First-principles data

| compound | system | method | remark | log10 of the reaction probability per collision from the gas (300 °C, if the layer doesn't block it) |
|---|---|---|---|---|
| reaction RuCp2* → Ru(cyclo[CCHCHCHCH])(Cp)* + H* on Ru(10-15) precovered with 11.8 H per nm² | A = 1.69 nm² | harmonic transition-state theory on rev-vdW-DF2 | this method missed its lab check on clean surfaces' barriers; may be too fast, as any rise to the separated fragments isn't counted | 0.0 |
| surface reaction Ir(acac)(CO)2* → Ir(CH3C(O)CC(CH3)O)(CO)2* + H* on the Ir(211) surface carrying 7.7 preadsorbed O per square nanometre | 1.82 nm² cell, acac: acetylacetonate | harmonic transition-state theory on r²SCAN+rVV10//rev-vdW-DF2 | the same calculation in rev-vdW-DF2 missed its lab check on clean surfaces' barriers; may be too fast, as any rise to the separated fragments isn't counted | 0.0 |